DFT results

* Ta₃GaB₃ (Imm2): PBEsol formation enthalpy -0.48 eV per atom
* BaMgRh₂N₂ (P4/mmm): r2SCAN formation enthalpy -0.18 eV per atom